At the PBE0-D3(BJ)//ωB97X-D3(BJ) level, the gas-phase ion-pair formation e⁻ + NbCl4(OtBu) → NbCl4⁻ + OtBu⁺ (rearranged) + e⁻ (remark: not checked against measurements) shows a thermochemical threshold energy at 0 K of 6.70 eV.

According to optB88-vdW//rev-vdW-DF2, the reaction RuCl2(CO)3* → RuCl2(CO)2* + CO* on Ru(0001) precovered with 7.9 NH per nm² (1.02 nm² cell) (remark: the same calculation in rev-vdW-DF2 missed its lab check on clean surfaces' barriers; the layer rearranges into a higher form than its reference, and a lower one may exist; the barrier may be too high, as the path starts above the reactants' lowest state) has an activation barrier from the adsorbed reactant of 0.41 eV.

At the HSE06 ΔSCF on r²SCAN+rVV10 geometries level, an N atom (in C6H17HfN3; bonded to 2 C and Hf, and to Hf of the surface; N-C 1.48 Å, N-Hf 2.18 Å, N-surface Hf 2.39 Å) of the adsorbed product of the step O-Hf(NMe2)3* + O → O-Hf(NMe2)2(NMeCH2)* + OH (earlier: Hf(NMe2)4 binds at O-H and loses NMe2 as HNMe2) on hydroxylated monoclinic HfO2(-111), with 2.3 terminal OH and 2.3 bridging OH per nm² (coverage 0.76 per nm²) (remark: not checked against measurements; the product may have lower forms) shows a core-level N 1s binding-energy shift (relative to N bonded to 2 C and Hf in gaseous Hf(NMe2)4) of 0.32 eV.

According to BEEF-vdW on rev-vdW-DF2 geometries, an ordered monolayer of the phosphonic acid C11H23O3P (R-PO(OH)2 → RPO3H* + ½ H2, R = undec-10-enyl) on bare Ag(111) (4.63 molecules per nm², 1 per cell) (remark: this kind of calculation missed its lab check; such changes were mostly too negative) has a change in work function on coating of -0.21 eV.

According to HSE06, interstitial N (Nᵢ) in zinc blende gallium monoarsenide (μ_tot(q = 0) = 1 μB, μ_tot(q = -1) = 0 μB) (remark: such barriers missed their lab check, and real ones can be far lower) has a classical capture barrier from the configuration-coordinate curves (electron capture at charge 0) of 0.00 eV, a Marcus capture barrier (electron capture at charge 0) of 0.00 eV and a Marcus capture barrier (hole capture at charge -1) of 0.15 eV.

According to HSE06, the C–Ti complex (CO–TiZr) in monoclinic zirconium(IV) oxide [#14] (charge -1, spin 1/2, on the O site with 4 Zr at a mean 2.21 Å, about C1 symmetry, nucleus: Zr with 6 O at 2.04 to 2.30 Å and 1 C at 2.35 Å, 2.35 Å from the atom with the most spin) (remark: hardly checked against measurements for such a metal; this charge is never the stable one; the isotropic part lacks core polarization) has an axial ⁹¹Zr hyperfine coupling b (A∥ = a + 2b) of -15.1 MHz.

According to r²SCAN+rVV10, one NO molecule in bond-switch-generated a-SiO₂ of normal density (remark: not checked against measurements; the glass is a bond-switching model; the search can miss sites where the gas takes an electron or reacts; in some cells one of the path's saddles is unconfirmed, so the barrier may be too low) has a barrier to permeation (highest point of the easiest path through the glass, relative to the free gas, median over 5 cells) of 0.37 eV, a barrier to permeation with zero-point energy (highest point of the easiest path through the glass, relative to the free gas, median over 5 cells) of 0.42 eV, a barrier to diffusion (highest point of the easiest path through the glass, relative to the lowest site, median over 5 cells) of 0.73 eV and a barrier to diffusion with zero-point energy (highest point of the easiest path through the glass, relative to the lowest site, median over 5 cells) of 0.75 eV.

According to DD-PBE0 on HSE06 geometries, the Hf–Li complex (HfAl–LiAl) in wurtzite aluminium nitride [#186] (charge +1, spin 1, about Cs symmetry, nucleus: Al with 4 N at 1.87 to 1.89 Å, 1.89 Å from the atom with the most spin, mean of 2 alike, the lower in isotropic coupling's size of 2 such) (remark: the isotropic part lacks core polarization) has an isotropic ²⁷Al hyperfine coupling a of -13.7 MHz and an axial ²⁷Al hyperfine coupling b (A∥ = a + 2b) of 0.59 MHz.

According to r²SCAN ΔSCF, a Ga atom (with a share of the trapped electrons; neighbours O at 1.89, 1.95 and 2.00 Å; nearest metal Ga at 2.48 Å; 1.83 Å from the defect) at an O vacancy holding one H (charge -1; as H on metal; the missing O was bonded to 3 Ga; nearest metals Ga at 1.5 Å, Ga at 1.8 Å, Ga at 2.2 Å, Ga at 3.3 Å and Ga at 3.4 Å) in amorphous Ga₂O₃ (remark: not checked against measurements; a learned potential made the glass; metals trap two of the electrons; without the cell's charged background, about 0.2 eV higher per unit of positive charge) has a core-level Ga 2p binding-energy shift (relative to its element's mean in the defect-free film) of -0.68 eV.

According to rev-vdW-DF2, the band of the bend of OH bonded to two Al (mixed with the bend of OH bonded to two Al and Mo; the 4th highest in wavenumber of 7 such; one mode per cell) at the reacting site before the step O-H* + (O)2MoF4* → (O)3MoF3* + HF (earlier: MoF6 binds at O-H and loses F as HF, then the grafted group loses F as HF to another O-H) on hydroxylated α-Al₂O₃(0001) surface with 15.3 bridging OH groups per nm² (cell area 1.4 nm²) (remark: such values missed their lab check in r2SCAN+rVV10) has a harmonic wavenumber of 832 cm-1.

At the DD-RSH-CAM level, interstitial W (Wᵢ) in tetragonal AlGaSb₂ [#115] (ordered alloy) (remark: a lower state may be missing; spin-orbit coupling matters here, and is left out; less sure for a partly filled d or f shell; a charge may not be stable; this method missed its lab check) shows a transition level above valence band (+2/+1) of 0.14 eV and a transition level below conduction band (+2/+1) of 1.02 eV.

According to r2SCAN, a Ga atom (bonded to 4 O; 3.66 Å from the defect) at an O vacancy (charge 0; the missing O was bonded to 1 In, 1 Ga and 1 Zn; nearest metals In at 1.3 Å, Ga at 1.7 Å, Zn at 3.2 Å, In at 3.4 Å and Zn at 3.5 Å) in amorphous multicomponent oxide with In, Ga and Zn cations in a mole ratio of 1:2:1 (remark: such values missed their lab check; a learned potential made the glass; includes a lasting rearrangement of the glass) has a quadrupole coupling C_Q of ⁷¹Ga of 14.4 MHz and a field-gradient asymmetry η of 0.49.

At the r²SCAN molecular dynamics level, a recoiling W atom in WSe2 (2H polytype, bonded to 6 Se, 150-atom cell at 0 K, at r2SCAN+rVV10's lattice, kicked along [1 -0.71 -0.29 -0.73], 24° from pointing at a bonded neighbour, on a line that passes 1.0 Å from the Se atom 2.3 Å ahead) shows a greatest kinetic energy of any other atom (after a recoil of 6.91 eV) of 2.3 eV, a greatest kinetic energy of any other atom (after a recoil of 11.9 eV) of 4.5 eV, a greatest kinetic energy of any other atom (after a recoil of 17.2 eV) of 6.9 eV, a greatest kinetic energy of any other atom (after a recoil of 20.6 eV) of 8.5 eV, a greatest kinetic energy of any other atom (after a recoil of 24.8 eV) of 10.5 eV and a greatest kinetic energy of any other atom (after a recoil of 27.1 eV) of 11.5 eV.

According to r²SCAN + harmonic transition-state theory, interstitial Br (Brᵢ) diffusion in cubic copper (Cu) [#225] (Br kicks out Cu and takes its lattice site en route) (remark: not checked against measurements; the small cell strains the interstitial, raising its energy; the small cell strains the saddle, raising its energy; one saddle of the network is mostly a move of host atoms, with an assumed prefactor; one hop wasn't confirmed by a DFT saddle, so a barrier may be higher; most of the impurity would be trapped at vacancies, so a measured diffusivity would be lower) has a log10 of the diffusivity in m²/s (100 °C) of -11.7, a log10 of the diffusivity in m²/s (400 °C) of -9.9, a log10 of the diffusivity in m²/s (800 °C) of -9.1, an activation energy of diffusion (Arrhenius slope at 400 °C) of 0.29 eV and a log10 of the diffusion prefactor D0 in m²/s (400 °C) of -7.7.

At the ωB97M-V/SMD//B3LYP-D4 level, the transformation of Si(OH)₃(OIn(OH)₂(H₂O)) into P(O)(OH)₂(OIn(OH)₂(H₂O)) by aqueous H₃PO₄ with Si(OH)₄ as the by-product (1 molar in pure water, molecules treated as undissociated, explicit solvent omitted) (remark: checked against only a few measurements) shows a Gibbs energy of reaction at 25 °C of -31.8 kJ/mol and an electronic energy of reaction of -36.6 kJ/mol.

At the LAK on r²SCAN geometries level, GaP:Te (F-43m, [Te] = 1.5×10²¹ cm⁻³, 6.25% of the P sublattice) (neutral dopants in a periodic supercell, undoped r2SCAN lattice parameters, without SOC) (remark: not checked against measurements) shows a shift on doping of the lowest level into which the conduction band edge splits of -0.145 eV, a spectral weight of the lowest level into which the conduction band edge splits of 84 %, a shift on doping of the second-lowest level into which the conduction band edge splits of 0.212 eV and a spectral weight of the second-lowest level into which the conduction band edge splits of 12 %.

At the rev-vdW-DF2//r²SCAN+rVV10 level, the etch step *InCl + Cl2(g) → *InCl-Cl + Cl (on 1 As), where Cl is shared with In (Cl2 splitting its Cl-Cl bond; once the site has reacted with 1 Cl2) on adsorbate-free InAs(110) (1.57 nm² surface cell) (remark: not checked against measurements; a barrierless path may exist; a higher saddle may lie on the way; a lower path may exist; the saddle covers only a later part of the step) shows an activation barrier (from the start of the path) of 0.32 eV and a transition-state energy (relative to the separated reactants) of -2.13 eV.

At the RPBE//r²SCAN+rVV10 level, the etch step H2O2(g) → H2O (near the surface, with no covalent bond to it) + O (on a further Si and a further Si), with the surface's Si-Si parted (the first reaction of H2O2 near the Si-Si dimer bond of (*Si)2(*SiH)SiH; biaxially strained by -2%) on Si(100)-(2×1), with one H on each dimer atom (1.14 nm² cell) (remark: not checked against measurements) shows an adsorption energy before reaction (negative if bound) of 0.10 eV and a reaction energy (from the separated reactants to the product) of -4.51 eV.

At the HSE06 level, the As–Sc complex (AsSi–ScSi) in 4H-carborundum (lowest-energy configuration for each charge state) (remark: not checked against measurements) shows a relaxation volume (charge 0) of 11.6 Å³, a slope of the formation energy with tensile biaxial strain in the (001) plane (charge 0) of -355 meV/% and a slope of the formation energy with tensile strain under uniaxial stress along [100] (charge 0) of -140 meV/%.

According to HSE06 (partly with r²SCAN force constants) + T-matrix and Boltzmann transport, a Pd atom occupying a Zn lattice site (PdZn) in wurtzite zinc monoxide (q = +1, S = 3/2, without phonon–carrier scattering, n_def = 1×10²⁰ cm⁻³) (remark: the same calculation in r2SCAN missed its lab check on dopants that give free carriers; the defect's scattering is probably a little low; leaves out scattering by the defect's spin or reorientation) has a mean phonon-defect scattering rate from the force-constant change alone (1.5 THz) of 0.69 ns⁻¹, a mean phonon-defect scattering rate from the force-constant change alone (2 THz) of 2.6 ns⁻¹, a mean phonon-defect scattering rate from the force-constant change alone (3 THz) of 32 ns⁻¹ and a mean phonon-defect scattering rate from the force-constant change alone (4 THz) of 25 ns⁻¹.

According to PBEsol on rescaled r²SCAN geometries, a free-standing 1.18 nm thick (111) film of Mo [Im-3m] (13 atomic layers, with 5.8 Cl atoms/nm² adsorbed in an ordered layer on the top face, 300 K, current along [10-1]) (remark: not checked against measurements) has a ballistic conductance per width (Fermi level shifted by -0.2 eV) of 6.69 G₀/nm, a ballistic conductance per width (Fermi level shifted by -0.1 eV) of 6.29 G₀/nm, a ballistic conductance per width (Fermi level shifted by +0.1 eV) of 7.57 G₀/nm and a ballistic conductance per width (Fermi level shifted by +0.2 eV) of 5.01 G₀/nm.

According to LAK + Landauer transport, H at the Σ = 9 (221)[11̄0] symmetric tilt grain boundary in fcc Ir (interstitial segregant, 2.25 atoms/nm² of boundary) (remark: the same calculation in r2SCAN missed its lab check on pure metals' clean boundaries; may not be converged) has a specific resistance added to the clean boundary's of 0.027 fΩ m², a specific resistance of 0.701 fΩ m², a mean electron reflection probability of 57.5 % and a Landauer conductance per area of 0.8195 ×10¹⁵ S/m².

According to LDA, Ga-substituted rutile TiO₂ (8-f.u. supercell, 2 Ga_Ti, 1 oxygen vacancy) (coherent epitaxial (101) film on IrO₂, most stable of the arrangements tested, P1 structure) (remark: not checked against measurements; for one orientation of the dopants; the film keeps a shear from its dopants' order) has a strain imposed on the film's plane through the basal lattice constant (positive if tensile) of -2.42 % and a strain imposed on the film's plane through lattice constant c (positive if tensile) of 6.58 %.

According to HSE06, the P–vacancy complex (PGe–VSi) in zinc blende SiGe (alloy with ordered site occupancy, spin-only moment 2 μ_B at charge state -1, 1 μ_B at charge state -2) (remark: the spin is unsure; such energies were too low in their lab check) has a vertical emission energy if radiative (electron capture at charge -1) of 0.08 eV, a vertical photoionization energy (electron release from charge -2) of 0.40 eV, a vertical emission energy if radiative (hole capture at charge -2) of 0.69 eV and a vertical photoionization energy (hole release from charge -1) of 1.01 eV.

According to r2SCAN, the 10 O atoms (those within 4 Å of the defect) at interstitial H (charge -1; as H on metal; nearest metals Zn at 1.6 Å, Zn at 1.6 Å, Ga at 2.7 Å, Ga at 3.0 Å and Ga at 3.4 Å) in a-GaZnO (Ga:Zn = 1:1) (remark: not checked against measurements; a learned potential made the glass; usually not the lowest form at this charge; includes a lasting rearrangement of the glass; without the cell's charged background, about 0.2 eV higher per unit of positive charge) has a mean initial-state O 1s binding-energy shift (relative to the same atoms without the defect) of 0.05 eV.

According to r²SCAN+rVV10, the etch step (*N)SiF3 + HF(g) + H2O(g) → *NH + H2O(g) + SiF4(g) (HF breaking the last Si-N back bond, with H2O as the proton's relay; once the site has reacted with 2 HF) on (0001)-oriented β-Si₃N₄ covered by OH and NH species at respective areal densities of 6.0 and 6.0 per nm² (1.50 nm² surface cell) (remark: not checked against measurements; the adsorbed state has already changed a bond; the reference surface relaxed to a lower form; the surface is metastable, as it has a lower form) has a co-adsorption energy of both molecules before reaction (negative if bound) of -1.32 eV.

At the HISS level, F_i in a-InGaZnO₄ (quench rate 3 K/ps) (site hosting it as a fluoride ion at q = -1, F bound to Ga, Zn and In at 2.00, 2.13 and 2.30 Å respectively, Fermi energy at the conduction band edge, ½F₂ reference) (remark: a learned potential made the glass; not checked against measurements; one site in one model; includes a lasting rearrangement of the glass) shows a formation energy (charge -1) of -3.95 eV.

At the DD-RSH-CAM level, a Ga atom occupying a Mg lattice site (GaMg) in tetragonal ZnMgSe₂ [#115] (ordered alloy) (remark: a lower state may be missing; this method missed its lab check) shows a transition level above valence band (+1/-1) of 3.41 eV and a transition level below conduction band (+1/-1) of 0.34 eV.

At the TASK level, vacant O site near the boundary between non-crystalline La₂O₃ and non-crystalline SiO₂ (distance to interface 1 = 0.5 Å, in a-La₂O₃, nearest neighbors 2 × La, 1 × Si) (remark: one site in one model; a nearby site is lower; a lower state of another sort isn't counted; not converged with the cell's size; a lower structure may be missing; the same calculation in HSE06 missed its lab check) shows an effective correlation energy U (charge +1) of 1.73 eV.

According to r²SCAN+rVV10//rev-vdW-DF2, the decomposition of SiI₃OH* to SiI₃* + OH* on the Si-terminated (101̄1) facet of hexagonal-phase MoSi₂ (remark: the same calculation in rev-vdW-DF2 missed its lab check; the surface itself rearranges) has an activation barrier from the adsorbed reactant of 0.78 eV and an energy of the transition state relative to the gas-phase reactant of -0.06 eV.

According to HSE06, the W–vacancy complex (WHf–VO) in hafnium zirconate (HfZrO₄) [#7] (polar orthorhombic phase, Hf and Zr in alternate (001) planes, charge +3, spin 1/2, on the O site with 2 Hf and 2 Zr at a mean 2.19 Å, about C1 symmetry, nucleus: O with 1 W at 1.98 Å and 2 Zr at 2.08 to 2.21 Å, 1.98 Å from the atom with the most spin) (remark: the sign means little, as η is near 1) has a quadrupole coupling eQVzz/h of ¹⁷O of 2.86 MHz and a field-gradient asymmetry η of 0.97.

At the r²SCAN+rVV10//rev-vdW-DF2 level, the surface reaction SiH₃I_ads → SiH₂I_ads + H_ads on NiSi(010) terminated by both Ni and Si atoms (axis convention b < a < c) (remark: the same calculation in rev-vdW-DF2 missed its lab check; it probably has a faster way to split) shows an activation barrier from the adsorbed reactant of 0.10 eV and an energy of the transition state relative to the gas-phase reactant of -1.27 eV.